Calculated properties

With PET-MAD-S 1.6 (machine-learned potential), we obtain for Cs₂Ca₂H₂Cl₃F in Fmmm, No. 69 a mean atomic volume of 25.5 A^3/atom.

With PBEsol, we obtain for LaPtBi in P6₃mc, No. 186 a K0 of 84 GPa.